Simulation summary

V_O + N near the interface of a-SiO$_{2}$ on a-InGaZnO$_{4}$ (model 2) (d$_{int}$ = 6.6 Å (in a-InGaZnO$_{4}$, from interface #1)) was studied in HISS (remark: one site in one model; the passivant doesn't stay bonded at the defect; the defect moves or rebonds away from this site; includes a wider rearrangement of the stack; an unsure charge correction; the same calculation in HSE06 missed its lab check), where its (+5/+4) charge transition level above the a-InGaZnO$_{4}$ VBM equals 1.26 eV.
O_i point defect near the interface of a-Al$_{2}$O$_{3}$ on a-InGaZnO$_{4}$ (1.5 Å into the amorphous InGaZnO4 from interface 2, bonded to 1 In + 2 O at charge +2, bonded to 1 Al + 1 Ga + 1 In + 1 Zn at charge -2) was studied in HSE06 (remark: one site in one model; a metastable level; this method missed its lab check), where its (+1/0) charge transition level above the a-InGaZnO$_{4}$ VBM equals 1.60 eV, its CTL (+1/0) depth below the a-InGaZnO$_{4}$ CBM equals 1.02 eV, its (+1/0) charge transition level above the a-Al$_{2}$O$_{3}$ VBM equals 1.49 eV and its CTL (+1/0) depth below the a-Al$_{2}$O$_{3}$ CBM equals 3.95 eV.
Within TASK, O_i point defect near the interface of a-HfO$_{2}$ on a-InGaZnO$_{4}$ (interface 1, depth 0.0 Å (a-HfO$_{2}$), coordinated by 2 O at charge +2 and by 1 Ga, 1 Hf, 1 Zn at charge -2) (remark: one site in one model; the glass itself may hold the carrier; includes a wider rearrangement of the stack; the defect moves or rebonds away from this site; the same calculation in HSE06 missed its lab check) is found to have a (+1/0) charge transition level above the a-InGaZnO$_{4}$ VBM of 0.39 eV.